First-principles data

Compound	Symmetry	Case	Theory	Remark	ΔE_sub [eV]
BaBi2O6	P-31m	P substituting for O, 1 in 18	LDA	doubtful: it includes the strain energy of another functional's geometry	1.47